Computed values

With r2SCAN, we obtain for Co2HfGe [P6_3/mmc, no. 194] a bulk modulus B0 of 161 GPa.

With r2SCAN+rVV10, we obtain for 2H-WSeS [P6_3mc, no. 186] a bulk modulus B0 of 57 GPa.

With r2SCAN+U, we obtain for CuBe2O3 [P42/mmc] a bulk modulus B0 of 204 GPa.

Calculations on Ca4ScAsS4 [P4/nmm] with r2SCAN yield a bulk modulus B0 of 66 GPa.